Crystal & Symmetry & Case & Functional & Isotropic part of the ¹⁷O hyperfine tensor [MHz] & A$_{dip}$(¹⁷O) (A∥ = A$_{iso}$ + 2A_dip) [MHz] & ¹⁷O nuclear quadrupole coupling e²Qq/h [MHz] & Spin-up minus spin-down electron count in the atom's Voronoi cell [electrons] \\
\hline
m-hafnia & - & N$_{\mathrm{O}}$–Ti$_{\mathrm{Hf}}$ pair, charge +2, spin 1/2, on the O site with 3 Hf at a mean 2.08 Å, about C1 symmetry, nucleus: O with 1 N at 1.37 Å, 2 Hf at 2.23 to 2.26 Å and 1 Ti at 2.26 Å, 1.37 Å from the atom with the most spin & PBEsol on HSE06 geometries & -5.04 & -20.8 & -10.4 & 0.125 \\
α-aluminum oxide & - & Mg$_{\mathrm{Al}}$–Cu$_{\mathrm{i}}$ pair, charge +1, spin 1/2, about C1 symmetry, nucleus: O with 3 Al at 1.86 to 2.04 Å, 1 Cu at 1.95 Å and 1 Mg at 2.08 Å, 1.95 Å from the atom with the most spin & DD-PBE0 on HSE06 geometries & -32.8 & -12.6 & -1.66 & 0.063 \\
monoclinic ZrO2 & P21/c & Sr on Zr's site next to a vacancy of O, charge -1, spin 1/2, on the O site with 3 Zr at a mean 2.09 Å, about C1 symmetry, nucleus: O with 4 Zr at 2.17 to 2.33 Å, 2.18 Å from the atom with the most spin & DD-PBE0 on HSE06 geometries & -11.5 & -4.72 & 0.61 & 0.080 \\